Simulation summary

| Compound | Space group | Theory | Result |
|---|---|---|---|
| V4Ru3Ir | Pmmm | r²SCAN | average Bader volume per V atom 9.2 Å3; average Bader volume per Ru atom 17.5 Å3; average Bader volume per Ir atom 19.5 Å3 |
| TlPuSn2I8 | P2/m | r2SCAN+U | average Bader volume per Tl atom 33.1 Å3; average Bader volume per Pu atom 23.4 Å3; average Bader volume per Sn atom 26.5 Å3; average Bader volume per I atom 52.5 Å3 |
| LuBiO3 | C2/c, No. 15 | r²SCAN | average Bader volume per Lu atom 12.1 Å3; average Bader volume per Bi atom 21.1 Å3; average Bader volume per O atom 14.8 Å3 |
| Ca5P8 | C2/m, No. 12 | r²SCAN | average Bader volume per Ca atom 14.0 Å3; average Bader volume per P atom 27.8 Å3 |